DFT results

| Crystal | Symmetry | System | Method | Remark | Result |
|---|---|---|---|---|---|
| Zr₂SiGeO₈ | #119 | - | rigid-ion Morse (force field) | - | enthalpy of mixing ΔH_mix from the I41/amd end members ZrSiO₄ and ZrGeO₄ 5.702 meV atom⁻¹ |
| barium scandium silver oxide (Ba₂ScAgO₄) | #123 | - | MACE-MPA-0+D3(BJ) (machine-learned potential) | - | minimum optical phonon frequency ω_min at the Γ point (imaginary modes negative) 74.68 cm⁻¹ |
| zirconium platinum germanide (ZrPtGe) | #11 | - | BEEF-vdW | - | formation energy per atom -0.51 eV atom⁻¹ |
| BiCuOTe | P4/nmm | - | r2SCAN | - | formation energy per atom -0.62 eV atom⁻¹ |
| intermetallic TaMo₃ | #225 | - | WC | - | minimum optical phonon frequency ω_min at the Γ point (imaginary modes negative) 190.1 cm⁻¹ |
| cadmium mercury sulfide (CdHgS₂) | #5 | (010)-plane biaxial strain: -1.2% | HSE12 | - | computed Eg^dir 2.083 eV |
| intermetallic Ag₃Cu | #25 | - | SOGGA | - | formation energy per atom 0.09 eV atom⁻¹ |
| rubidium potassium mercury telluride (RbKHgTe) | #216 | - | AM05 | - | compression modulus 18 GPa |
| calcium scandium aluminum oxide (CaSc₂AlO) | #123 | - | SCAN+rVV10 | - | formation energy per atom -1.49 eV atom⁻¹ |
| BeCu₂SnSeS₃ | #1 | at a pressure of 5 GPa | TASK | - | computed bandgap 1.35 eV |
| intermetallic TiPd₇ | #225 | (001)-plane biaxial strain: -1.5% | r2SCAN | - | volume per atom 14.7 A^3/atom |
| V2MoTe6 | C2/m | -0.75% uniaxial strain along [010] | LDA | doubtful | density of states N(E) averaged over approximately EF ± 0.2 eV 0.452 states/eV per atom |
| TiPtNiZn | I-4m2 | -2.25% uniaxial strain along [100] | LAK | doubtful: the average over energy may be far from the value at the Fermi level itself, and can even change the other way | density of states N(E) averaged over approximately EF ± 0.2 eV 0.366 states/eV per atom |
| Sc2YAl3N6 | P3m1 | - | N12 | - | volume per atom 10.0 A^3/atom |
| TiNb2WP4 | Pmm2 | - | OFR2 | - | formation energy per atom -0.92 eV atom⁻¹ |
| intermetallic W₂Pt | #140 | - | PBEsol | - | C33 599.7 GPa; C44 127.4 GPa; Poisson's ratio νH in the Hill approximation 0.374; polycrystalline longitudinal sound velocity 4.620 km s⁻¹; transverse sound velocity vt of the polycrystalline aggregate 2.071 km s⁻¹; Debye temperature derived from elastic moduli 275.6 K |